Computed values

According to HSE06, Ge₂SeS (P2₁/m) has a HSE06 Fermi surface complexity factor for electrons of 10.3, an effective mass m* of electrons along the axis of smallest mass from the HSE06 hybrid functional of 0.36 m₀, a me* (HSE06, heaviest direction) of 0.68 m₀, a min[E_CB2(k) − E_CB1(k)] for k near the CBM (HSE06) of 0.00 eV, an assured Fermi surface complexity factor for electrons from HSE06 of 4.9 and an assured m*_DOS,e (HSE06) of 1.08 m₀.

According to HSE06, LiBiSe2 (P3m1) has a HSE06 Fermi surface complexity factor for electrons of 1.4, an effective mass m* of electrons along the axis of smallest mass from the HSE06 hybrid functional of 0.31 m₀, a me* (HSE06, heaviest direction) of 1.12 m₀, a min[E_CB2(k) − E_CB1(k)] for k near the CBM (HSE06) of 1.55 eV, an assured Fermi surface complexity factor for electrons from HSE06 of 1.4 and an assured m*_DOS,e (HSE06) of 0.50 m₀.

According to HSE06, lithium beryllium phosphide (LiBeP) (Pnma) has a HSE06 Fermi surface complexity factor for electrons of 9, an effective mass m* of electrons along the axis of smallest mass from the HSE06 hybrid functional of 0.37 m₀, a me* (HSE06, heaviest direction) of 0.93 m₀, a min[E_CB2(k) − E_CB1(k)] for k near the CBM (HSE06) of 0.00 eV, an assured Fermi surface complexity factor for electrons from HSE06 of 8.1 and an assured m*_DOS,e (HSE06) of 2.05 m₀.

According to HSE06, ZnGaPS (R3m) has a HSE06 Fermi surface complexity factor for electrons of 3.2, an effective mass m* of electrons along the axis of smallest mass from the HSE06 hybrid functional of 0.27 m₀, a me* (HSE06, heaviest direction) of 0.44 m₀, a min[E_CB2(k) − E_CB1(k)] for k near the CBM (HSE06) of 0.24 eV, an assured Fermi surface complexity factor for electrons from HSE06 of 1.9 and an assured m*_DOS,e (HSE06) of 0.46 m₀.

According to HSE06, AlGeS (R3̄m) has a HSE06 Fermi surface complexity factor for electrons of 6.4, an effective mass m* of electrons along the axis of smallest mass from the HSE06 hybrid functional of 0.47 m₀, a me* (HSE06, heaviest direction) of 0.86 m₀, a min[E_CB2(k) − E_CB1(k)] for k near the CBM (HSE06) of 0.16 eV, an assured Fermi surface complexity factor for electrons from HSE06 of 6.4 and an assured m*_DOS,e (HSE06) of 1.89 m₀.

According to HSE06, HgZnBe2Te4 (I-4) has a HSE06 Fermi surface complexity factor for electrons of 1.5, an effective mass m* of electrons along the axis of smallest mass from the HSE06 hybrid functional of 0.30 m₀, a me* (HSE06, heaviest direction) of 1.87 m₀, a min[E_CB2(k) − E_CB1(k)] for k near the CBM (HSE06) of 0.58 eV, an assured Fermi surface complexity factor for electrons from HSE06 of 1.3 and an assured m*_DOS,e (HSE06) of 0.51 m₀.

At the HSE06 level, GaAlSi₆As₂ (R3m) shows a HSE06 Fermi surface complexity factor for electrons of 11.5, an effective mass m* of electrons along the axis of smallest mass from the HSE06 hybrid functional of 0.25 m₀, a me* (HSE06, heaviest direction) of 1.25 m₀, a min[E_CB2(k) − E_CB1(k)] for k near the CBM (HSE06) of 0.27 eV, an assured Fermi surface complexity factor for electrons from HSE06 of 11.5 and an assured m*_DOS,e (HSE06) of 1.74 m₀.

At the HSE06 level, AlGeTe (R-3m) shows a HSE06 Fermi surface complexity factor for electrons of 1.4, an effective mass m* of electrons along the axis of smallest mass from the HSE06 hybrid functional of 0.08 m₀, a me* (HSE06, heaviest direction) of 0.53 m₀, a min[E_CB2(k) − E_CB1(k)] for k near the CBM (HSE06) of 0.46 eV, an assured Fermi surface complexity factor for electrons from HSE06 of 1.4 and an assured m*_DOS,e (HSE06) of 0.13 m₀.

According to HSE06, GeOsS (Pmn2₁) has a HSE06 Fermi surface complexity factor for electrons of 1.3, an effective mass m* of electrons along the axis of smallest mass from the HSE06 hybrid functional of 0.38 m₀, a me* (HSE06, heaviest direction) of 1.32 m₀, a min[E_CB2(k) − E_CB1(k)] for k near the CBM (HSE06) of 0.53 eV, an assured Fermi surface complexity factor for electrons from HSE06 of 1.3 and an assured m*_DOS,e (HSE06) of 0.82 m₀.

According to HSE06, BeGaAsTe (Pmn2₁) has a HSE06 Fermi surface complexity factor for electrons of 5, an effective mass m* of electrons along the axis of smallest mass from the HSE06 hybrid functional of 0.27 m₀, a me* (HSE06, heaviest direction) of 0.46 m₀, a min[E_CB2(k) − E_CB1(k)] for k near the CBM (HSE06) of 0.00 eV, an assured Fermi surface complexity factor for electrons from HSE06 of 2.7 and an assured m*_DOS,e (HSE06) of 0.61 m₀.

At the HSE06 level, barium aluminum antimonide (Ba₃AlSb₃) (Cmce) shows a HSE06 Fermi surface complexity factor for electrons of 1, an effective mass m* of electrons along the axis of smallest mass from the HSE06 hybrid functional of 0.44 m₀, a me* (HSE06, heaviest direction) of 0.71 m₀, a min[E_CB2(k) − E_CB1(k)] for k near the CBM (HSE06) of 0.33 eV, an assured Fermi surface complexity factor for electrons from HSE06 of 1 and an assured m*_DOS,e (HSE06) of 0.56 m₀.

At the HSE06 level, Cd2GaF7 (P21/c) shows a HSE06 Fermi surface complexity factor for electrons of 1, an effective mass m* of electrons along the axis of smallest mass from the HSE06 hybrid functional of 0.42 m₀, a me* (HSE06, heaviest direction) of 0.44 m₀, a min[E_CB2(k) − E_CB1(k)] for k near the CBM (HSE06) of 1.58 eV, an assured Fermi surface complexity factor for electrons from HSE06 of 1 and an assured m*_DOS,e (HSE06) of 0.43 m₀.

According to HSE06, sodium beryllium phosphide (NaBeP) (P6₃/mmc) has a HSE06 Fermi surface complexity factor for electrons of 8, an effective mass m* of electrons along the axis of smallest mass from the HSE06 hybrid functional of 0.52 m₀, a me* (HSE06, heaviest direction) of 0.68 m₀, a min[E_CB2(k) − E_CB1(k)] for k near the CBM (HSE06) of 0.41 eV, an assured Fermi surface complexity factor for electrons from HSE06 of 8 and an assured m*_DOS,e (HSE06) of 2.26 m₀.

According to HSE06, AlSi2C2N (P3m1) has a HSE06 Fermi surface complexity factor for electrons of 3.3, an effective mass m* of electrons along the axis of smallest mass from the HSE06 hybrid functional of 0.31 m₀, a me* (HSE06, heaviest direction) of 0.48 m₀, a min[E_CB2(k) − E_CB1(k)] for k near the CBM (HSE06) of 1.05 eV, an assured Fermi surface complexity factor for electrons from HSE06 of 3.3 and an assured m*_DOS,e (HSE06) of 0.78 m₀.

According to HSE06, VIrGe (F-43m) has a HSE06 Fermi surface complexity factor for electrons of 4.3, an effective mass m* of electrons along the axis of smallest mass from the HSE06 hybrid functional of 0.60 m₀, a me* (HSE06, heaviest direction) of 0.60 m₀, a min[E_CB2(k) − E_CB1(k)] for k near the CBM (HSE06) of 0.75 eV, an assured Fermi surface complexity factor for electrons from HSE06 of 3 and an assured m*_DOS,e (HSE06) of 1.04 m₀.

At the HSE06 level, PtSiS (P213) shows a HSE06 Fermi surface complexity factor for electrons of 9.2, an effective mass m* of electrons along the axis of smallest mass from the HSE06 hybrid functional of 1.40 m₀, a me* (HSE06, heaviest direction) of 1.40 m₀, a min[E_CB2(k) − E_CB1(k)] for k near the CBM (HSE06) of 0.12 eV, an assured Fermi surface complexity factor for electrons from HSE06 of 9.2 and an assured m*_DOS,e (HSE06) of 6.17 m₀.